Simulation summary

GeS2 glass, reaction Ge-S + HF → Ge-F + H-S of one molecule with one Ge-S bond, local geometry of one site selected for a low transition state: Ge–S 2.35 Å, Ge–S–Ge 83°, 2 S nearest neighbours at the attacked Ge, 2 Ge at the leaving S / r²SCAN on r²SCAN+rVV10 geometries (remark: not checked against measurements; a learned potential made the glass) / energy of the molecule beside the bond before it reacts (relative to the free gas and the empty glass): -0.15 eV
B/P co-doped amorphous silica (3 B and 2 P per 14 Si, Si28B6P4O75 supercell), reaction B-O + HF → B-F + H-O of one molecule with one B-O bond, one site chosen for a low-lying TS, bond length 1.36 Å, attacked B neighbors: 3 O, leaving O neighbors: 1 B + 1 Si, B–O–Si angle: 139° / r²SCAN+rVV10 (remark: not checked against measurements; the glass is a bond-switching model) / energy of the molecule beside the bond before it reacts (relative to the free gas and the empty glass): -0.50 eV
Zr2Al2O7 glass, reaction Al-O + NH3 → Al-NH2 + H-O of one molecule with one Al-O bond, one typical bond, r(Al–O) = 1.78 Å, CN(attacked Al) = 5 O, CN(leaving O) = 2 Al + 1 Zr, θ at O = 95°, 136° relative to the bond / PBE0-D3(BJ) on r²SCAN+rVV10 geometries (remark: not checked against measurements; a learned potential made the glass; other bonds change too; the search is unsure in glasses with a metal; includes a lasting rearrangement of the glass) / energy of the molecule beside the bond before it reacts (relative to the free gas and the empty glass): 1.27 eV
amorphous HfSiO4, reaction Si-O + H2O → Si-OH + H-O of one molecule with one Si-O bond, at one 1.68 Å bond picked for a low product, with the attacked Si bonded to 4 O, and the leaving O to 2 Si at an angle of 130° to the bond / r²SCAN on r²SCAN+rVV10 geometries (remark: not checked against measurements; a learned potential made the glass; other bonds change too; the search is unsure in glasses with a metal) / energy of the molecule beside the bond before it reacts (relative to the free gas and the empty glass): -1.04 eV
hydrogenated amorphous silicon carbide (SiC:H) with 42% H (modelled as Si40C44H60), reaction Si-H + H2O → Si-OH + H2 of one molecule with one Si-H bond, at one 1.48 Å bond picked as typical, with the attacked Si bonded to H at 1.48, C at 1.85, C at 1.87 and C at 1.89 Å, and the leaving H to 1 Si / PBE0-D3(BJ) on r²SCAN+rVV10 geometries (remark: not checked against measurements; the glass is a bond-switching model) / energy of the molecule beside the bond before it reacts (relative to the free gas and the empty glass): -0.31 eV
a-SiCN:H (21 at.% H, Si46N32C26H28), reaction Si-N + H2O → Si-OH + H-N of one molecule with one Si-N bond, attack at Si bearing 3 N and 1 C, one 1.79 Å bond chosen as representative, leaving N attached to 3 Si with its other bonds 116° and 120° from it / rev-vdW-DF2 on r²SCAN+rVV10 geometries (remark: not checked against measurements; the glass is a bond-switching model; this glass's gap and easiest reactions may be those of defects) / energy of the molecule beside the bond before it reacts (relative to the free gas and the empty glass): -0.48 eV
amorphous hydrogenated silicon nitride (SiN:H) with 20 atomic percent hydrogen (simulation cell Si44N62H26), reaction Si-H + H2S → Si-SH + H2 of one molecule with one Si-H bond, attack at Si bearing 1 H and 3 N, leaving H attached to 1 Si, at one 1.48 Å bond selected for a low-energy TS / PBE0-D3(BJ) on r²SCAN+rVV10 geometries (remark: not checked against measurements; the glass is a bond-switching model) / energy of the molecule beside the bond before it reacts (relative to the free gas and the empty glass): -0.87 eV
a-SiCN:H (39 at.% H, Si36N22C28H54), reaction Si-CH3 + H2S → Si-SH + CH4 of one molecule with one Si-CH3 bond, at one representative 1.87 Å Si–C bond, attacked Si coordinated by 1 H and 3 C, leaving C by 3 H and 1 Si at 105°, 113° and 114° to that bond / PBE0-D3(BJ) on r²SCAN+rVV10 geometries (remark: not checked against measurements; the glass is a bond-switching model) / energy of the molecule beside the bond before it reacts (relative to the free gas and the empty glass): -0.38 eV
SrTiO3 glass, reaction Ti-O + H2O → Ti-OH + H-O of one molecule with one Ti-O bond, for cleavage of one typical 1.87 Å bond between the Ti under attack (bound to 4 O) and the departing O (bound to 2 Ti and 2 Sr, at 89°, 91° and 136° to that bond) / r²SCAN+rVV10 (remark: not checked against measurements; a learned potential made the glass; other bonds change too; the search is unsure in glasses with a metal) / energy of the molecule beside the bond before it reacts (relative to the free gas and the empty glass): 0.00 eV
organosilicate glass (SiCOH) with one methyl group to three Si (modelled as Si30C10O55H30), reaction Si-CH3 + HCl → Si-Cl + CH4 of one molecule with one Si-CH3 bond, at one 1.83 Å bond picked as typical, with the attacked Si bonded to 3 O and 1 C, and the leaving C to 3 H and 1 Si at angles of 109°, 111° and 112° to the bond / r²SCAN on r²SCAN+rVV10 geometries (remark: not checked against measurements; the glass is a bond-switching model) / energy of the molecule beside the bond before it reacts (relative to the free gas and the empty glass): 0.00 eV
porous organosilicate glass (SiCOH) with a CH3:Si ratio of 2:3 (Si27C18O45H54 model), reaction Si-O + HF → Si-F + H-O of one molecule with one Si-O bond, representative scissile bond of 1.63 Å, attacked Si center bearing 3 O and 1 C, departing O 2-fold coordinated by Si with a bond angle of 133° / PBE0-D3(BJ) on r²SCAN+rVV10 geometries (remark: not checked against measurements; the glass is a bond-switching model) / energy of the molecule beside the bond before it reacts (relative to the free gas and the empty glass): -0.38 eV
organosilicate glass (SiCOH) with CH2 as a quarter of its bridges (modelled as Si32C16O48H32), reaction Si-O + HCl → Si-Cl + H-O of one molecule with one Si-O bond, at one 1.62 Å bond picked as typical, with the attacked Si bonded to 4 O, and the leaving O to 2 Si at an angle of 144° to the bond / rev-vdW-DF2 on r²SCAN+rVV10 geometries (remark: not checked against measurements; the glass is a bond-switching model) / energy of the molecule beside the bond before it reacts (relative to the free gas and the empty glass): -0.32 eV
LaAlO3 glass, reaction La-O + NH3 → La-NH2 + H-O of one molecule with one La-O bond, attack at the La of one LaO7 unit, on a typical 2.33 Å bond whose leaving O is linked to 1 Al and 2 La at 98° and 131° to it / rev-vdW-DF2 on r²SCAN+rVV10 geometries (remark: not checked against measurements; a learned potential made the glass; other bonds change too; the search is unsure in glasses with a metal) / energy of the molecule beside the bond before it reacts (relative to the free gas and the empty glass): 1.56 eV
Si32P4O74 model of phosphosilicate glass with one phosphorus atom per eight silicon atoms, reaction P-O + H2O → P-OH + H-O of one molecule with one P-O bond, one site chosen for a low-lying TS, bond length 1.56 Å, attacked P neighbors: 4 O, leaving O neighbors: 1 P + 1 Si, P–O–Si angle: 153° / r²SCAN+rVV10 (remark: not checked against measurements; the glass is a bond-switching model) / energy of the molecule beside the bond before it reacts (relative to the free gas and the empty glass): -0.59 eV
Si52N56H16 supercell representing Si-rich amorphous SiN:H with 13 at% H, reaction Si-N + NH3 → Si-NH2 + H-N of one molecule with one Si-N bond, at one 1.83 Å bond picked for a low product, with the attacked Si bonded to 3 N and 1 Si, and the leaving N to 3 Si at angles of 114° and 125° to the bond / rev-vdW-DF2 on r²SCAN+rVV10 geometries (remark: not checked against measurements; the glass is a bond-switching model) / energy of the molecule beside the bond before it reacts (relative to the free gas and the empty glass): -0.51 eV
Al2SiO5 glass, reaction Al-O + H2O → Al-OH + H-O of one molecule with one Al-O bond, attack at the Al of one AlO5 unit, on a typical 1.87 Å bond whose leaving O is shared by 4 Al at 84°, 123° and 138° to it / PBE0-D3(BJ) on r²SCAN+rVV10 geometries (remark: not checked against measurements; a learned potential made the glass; other bonds change too; the search is unsure in glasses with a metal) / energy of the molecule beside the bond before it reacts (relative to the free gas and the empty glass): -0.42 eV
SiO2 glass with six Si atoms per OH group (represented by Si36O75H6), reaction Si-OH + H2 → Si-H + H2O of one molecule with one Si-OH bond, one typical bond, r(Si–O) = 1.61 Å, CN(attacked Si) = 4 O, CN(leaving O) = 1 H + 1 Si, θ at O = 127° relative to the bond / PBE0-D3(BJ) on r²SCAN+rVV10 geometries (remark: not checked against measurements; the glass is a bond-switching model) / energy of the molecule beside the bond before it reacts (relative to the free gas and the empty glass): -0.14 eV
TiO2 glass, reaction Ti-O + HF → Ti-F + H-O of one molecule with one Ti-O bond, one site picked for a low-lying product, d(Ti–O) = 1.79 Å, ∠Ti–O–Ti = 138°, attacked Ti bound to 5 O, leaving O to 2 Ti / rev-vdW-DF2 on r²SCAN+rVV10 geometries (remark: not checked against measurements; a learned potential made the glass; other bonds change too; the search is unsure in glasses with a metal) / energy of the molecule beside the bond before it reacts (relative to the free gas and the empty glass): -0.22 eV
Hf2Si2O5N2 glass, reaction Si-N + NH3 → Si-NH2 + H-N of one molecule with one Si-N bond, one representative bond, length 1.69 Å, reacting Si center with 2 O and 2 N neighbors, departing N with 3 Si at 120° and 151° relative to the bond / rev-vdW-DF2 on r²SCAN+rVV10 geometries (remark: not checked against measurements; a learned potential made the glass; other bonds change too; the search is unsure in glasses with a metal) / energy of the molecule beside the bond before it reacts (relative to the free gas and the empty glass): -1.48 eV
amorphous Si42C10O64 cell representing H-free SiOC with 9 at.% C, reaction Si-C + NH3 → Si-NH2 + H-C of one molecule with one Si-C bond, one representative site: d(Si–C) = 1.89 Å, attacked Si neighbors 2 O + 2 C, leaving C neighbors 4 Si, ∠Si–C–Si = 84°, 103°, 112° from this bond / rev-vdW-DF2 on r²SCAN+rVV10 geometries (remark: not checked against measurements; the glass is a bond-switching model; other bonds change too) / energy of the molecule beside the bond before it reacts (relative to the free gas and the empty glass): 0.56 eV
amorphous Al2O3, reaction Al-O + NH3 → Al-NH2 + H-O of one molecule with one Al-O bond, at one 1.88 Å bond picked for a low transition state, with the attacked Al bonded to 5 O, and the leaving O to 3 Al at angles of 94° and 131° to the bond / r²SCAN+rVV10 (remark: not checked against measurements; a learned potential made the glass; other bonds change too; the search is unsure in glasses with a metal) / energy of the molecule beside the bond before it reacts (relative to the free gas and the empty glass): -0.84 eV
amorphous Si3N4, reaction Si-N + NH3 → Si-NH2 + H-N of one molecule with one Si-N bond, at one 1.65 Å bond picked for a low transition state and for a low product, with the attacked Si bonded to 4 N, and the leaving N to 3 Si at angles of 118° and 132° to the bond / r²SCAN on r²SCAN+rVV10 geometries (remark: not checked against measurements; a learned potential made the glass) / energy of the molecule beside the bond before it reacts (relative to the free gas and the empty glass): -0.39 eV
amorphous Si2N2O, reaction Si-O + HCl → Si-Cl + H-O of one molecule with one Si-O bond, at one 1.64 Å bond picked as typical, with the attacked Si bonded to 1 O and 3 N, and the leaving O to 2 Si at an angle of 126° to the bond / PBE0-D3(BJ) on r²SCAN+rVV10 geometries (remark: not checked against measurements; a learned potential made the glass) / energy of the molecule beside the bond before it reacts (relative to the free gas and the empty glass): -0.08 eV
a-SiBCN (8 at.% H, Si28B24N54C8H10 supercell), reaction B-C + NH3 → B-NH2 + H-C of one molecule with one B-C bond, for a single B–C bond of 1.57 Å chosen as representative, the attacked B having 2 N and 1 C nearest neighbours and the leaving C having 2 B and 2 Si, at 108°, 113° and 114° to the bond / r²SCAN on r²SCAN+rVV10 geometries (remark: not checked against measurements; the glass is a bond-switching model; this glass's gap and easiest reactions may be those of defects) / energy of the molecule beside the bond before it reacts (relative to the free gas and the empty glass): -0.01 eV
amorphous SiOₓ with x = 1.5 (modelled as Si44O66), reaction Si-O + H2O → Si-OH + H-O of one molecule with one Si-O bond, at one 1.63 Å bond picked for a low product, with the attacked Si bonded to 4 O, and the leaving O to 2 Si at an angle of 153° to the bond / PBE0-D3(BJ) on r²SCAN+rVV10 geometries (remark: not checked against measurements; the glass is a bond-switching model) / energy of the molecule beside the bond before it reacts (relative to the free gas and the empty glass): -0.55 eV
As2Se3 glass, reaction As-Se + H2O → As-OH + H-Se of one molecule with one As-Se bond, one 2.4 Å bond screened for low saddle-point and product energies, nearest neighbours 3 Se for the attacked As and 2 As for the leaving Se, whose bond angle is 86° / r²SCAN on r²SCAN+rVV10 geometries (remark: not checked against measurements; a learned potential made the glass) / energy of the molecule beside the bond before it reacts (relative to the free gas and the empty glass): 0.86 eV
low-density amorphous form of SiO2, reaction Si-O + HF → Si-F + H-O of one molecule with one Si-O bond, one site picked for a low-lying product, d(Si–O) = 1.63 Å, ∠Si–O–Si = 160°, attacked Si bound to 4 O, leaving O to 2 Si / PBE0-D3(BJ) on r²SCAN+rVV10 geometries (remark: not checked against measurements; the glass is a bond-switching model) / energy of the molecule beside the bond before it reacts (relative to the free gas and the empty glass): -0.38 eV
a-SiOCN (11 at.% H, Si40O40N18C10H14 supercell), reaction Si-C + HF → Si-F + H-C of one molecule with one Si-C bond, local environment of one typical 1.86 Å bond: 2 O, 1 N and 1 C around the attacked Si, 2 H and 2 Si around the departing C, with angles of 109°, 110° and 112° to the bond at the latter / r²SCAN+rVV10 (remark: not checked against measurements; the glass is a bond-switching model) / energy of the molecule beside the bond before it reacts (relative to the free gas and the empty glass): -0.24 eV
hydrogenated amorphous carbon (a-C:H) with 36% H (modelled as C96H54), reaction C=C + HF → C(F)-CH of one molecule with one C=C bond, at one 1.32 Å bond picked as typical, with the attacked C bonded to 3 C, and the double bond's other C to 3 C at angles of 116° and 126° to the bond / r²SCAN on r²SCAN+rVV10 geometries (remark: not checked against measurements; the glass is a bond-switching model) / energy of the molecule beside the bond before it reacts (relative to the free gas and the empty glass): -0.40 eV
methylated silica glass (SiCOH) with equal numbers of methyl groups and Si atoms (simulation cell Si22C22O33H66), reaction Si-CH3 + HCl → Si-Cl + CH4 of one molecule with one Si-CH3 bond, single site chosen for a low-energy transition state: bond length 1.84 Å, Si under attack with 3 O and 1 C neighbors, departing C with 3 H and 1 Si neighbors and angles to the bond of 111°, 111° and 112° / rev-vdW-DF2 on r²SCAN+rVV10 geometries (remark: not checked against measurements; the glass is a bond-switching model) / energy of the molecule beside the bond before it reacts (relative to the free gas and the empty glass): -0.50 eV
hydrogenated amorphous silicon, with 10% H (modelled as H12Si108), reaction Si-H + H2O → Si-OH + H2 of one molecule with one Si-H bond, at one 1.49 Å bond picked as typical, with the attacked Si bonded to H at 1.49, H at 1.49, Si at 2.34 and Si at 2.36 Å, and the leaving H to 1 Si / r²SCAN on r²SCAN+rVV10 geometries (remark: not checked against measurements; a learned potential made the glass; some cells of the glass have a lower form) / energy of the molecule beside the bond before it reacts (relative to the free gas and the empty glass): 0.69 eV
borosilicate glass (BSG) with 4 B atoms per 15 Si atoms (Si30B8O72 cell), reaction Si-O + H2O → Si-OH + H-O of one molecule with one Si-O bond, at one 1.63 Å bond picked for a low transition state and for a low product, with the attacked Si bonded to 4 O, and the leaving O to 1 B and 1 Si at an angle of 137° to the bond / PBE0-D3(BJ) on r²SCAN+rVV10 geometries (remark: not checked against measurements; the glass is a bond-switching model) / energy of the molecule beside the bond before it reacts (relative to the free gas and the empty glass): -0.09 eV